Q: What does r2SCAN+rVV10 give for Hf2InC MAX phase (P63/mmc)?
A: The net spin moment is 0.0 μ_B/atom.

Task: estimate the G₀W₀@r2SCAN (with r2SCAN's spin-orbit coupling added) result for RbIrPbH6 (P6_3mc, #186).
Answer: calculated minimum direct band gap (G0W0+SOC) 3.29 eV and calculated E_g,dir − E_g (G0W0+SOC) 0.04 eV

Q: What does r2SCAN+rVV10 give for LuThSb2Te2 (P4mm)?
A: The average volume per atom is 28 Å³ per atom.

Q: What does isotropic Eliashberg theory in PBEsol give for BaAu (Pm-3m, #221)?
A: The superconducting transition temperature from isotropic Eliashberg theory is 0.6 K.

Q: What does r²SCAN give for LaO(OH) (P2_13, #198)?
A: The G is 33.4 GPa and the Young's modulus (Y) is 89.9 GPa.

Q: What does r²SCAN give for CaPb3F8 (Pm-3m, #221)?
A: The average volume per atom is 16 Å³ per atom.

Task: estimate the an independent-particle absorption spectrum (r2SCAN, shifted to HSE06's gap) result for TlLaSe4 (P4/n) (gap: HSE06, wavelength: 589, thickness: 500).
Answer: calculated absorption onset offset E_onset − E_g 0.73 eV, polarization-dependent absorption edge shift 0.08 eV, linear absorption coefficient at a wavelength of 589 nm 0.00 per μm, maximum theoretical power conversion efficiency (PCE) of a solar absorber layer 500 nm thick 11.0 %, refractive index n (λ = 589 nm) 3.27 and Δn at 589 nm 0.445

Task: estimate the r²SCAN result for Li2Mg2In (R3m, #160).
Answer: energy width of the hyperbolic regime 0.00 eV, CIELAB chroma C*_ab 9, CIELAB lightness 86, redness (a*) 5, b* -7 and lowest plasma energy ħω_p over all polarisations 5.39 eV

Task: estimate the r²SCAN result for TiNbRhH2 (P4/nmm, #129) (remark: the magnetic order is undecided).
Answer: largest atomic magnetic moment 0.18 Bohr magnetons, spontaneous magnetization 0.00 T, Fermi-level spin polarization magnitude 0.0 % and energy by which FM order is favored over the best competing order 0.0 meV per magnetic atom

Task: estimate the r2SCAN+rVV10 result for TlPbI3 (Cmcm, #63).
Answer: wavenumber of the softest optical phonon 14 cm-1 and frequency of the highest phonon mode 119 cm-1

Q: What does GGA-PBEsol give for BaNi2P2 (I4/mmm, #139)?
A: The lowest principal resistivity ρ_min at 300 K (phonon scattering only) is 24.17 uOhm cm, the resistivity anisotropy ρ_max/ρ_min is 2.04 and the electrical resistivity of a square nanowire 8 nm wide at 300 K is 31.9 uOhm cm.

Q: What does r²SCAN give for Ca2Tl5Bi (I4/mmm, #139)?
A: The energy width of the hyperbolic regime is 0.00 eV, the CIELAB chroma C*_ab is 6, the CIELAB lightness is 90, the redness (a*) is -1, the b* is 6 and the lowest plasma energy ħω_p over all polarisations is 4.90 eV.